Q: What does r²SCAN give for Al3B2NAs4 in R3m?
A: The D_calc is 4.201 g/cc, the mean nearest-neighbour (NN) spacing is 2.084 Å, the cell parameter a is 3.567 Å, the c-axis lattice parameter is 44.80 Å and the first-shell ⟨d⟩ at the Al site is 2.209 Å.

Task: estimate the PBEsol result for TaAu in P4/nmm.
Answer: D_calc 18.22 g/cc, mean nearest-neighbour (NN) spacing 2.859 Å, cell parameter a 2.859 Å, c-axis lattice parameter 8.427 Å and average distance from the Ta site to its 12 nearest neighbors 2.904 Å